DFT results

crystal  symmetry  case  method  remark  result
a-InGaZnO4 obtained at a quenching rate of 270 K ps⁻¹  -  O atom (bonded to 2 Ga and 2 Zn; 3.61 Å from the defect) at an O vacancy (charge 0; the missing O was bonded to 1 In and 2 Zn; nearest metals Zn at 1.7 Å, Zn at 1.7 Å, In at 2.5 Å, Ga at 3.6 Å and Zn at 3.6 Å)  LAK on r2SCAN geometries  such values missed their lab check; a learned potential made the glass; the sign means little, as η is near 1  ¹⁷O quadrupolar coupling constant C_Q 2.41 MHz
quartz (SiO2)  P3221  Pt_i defect, charge -1, spin 1/2, about C1 symmetry, nucleus: Pt with 1 Si at 2.20 Å and 2 O at 2.34 to 2.35 Å, part of the defect and with the most spin  HSE06  transition-metal guests' couplings missed their lab check; this charge is never the stable one; the orbital term is left out, and may be large  ¹⁹⁵Pt dipolar hyperfine constant A_dip (A∥ = A_iso + 2A_dip) 94.9 MHz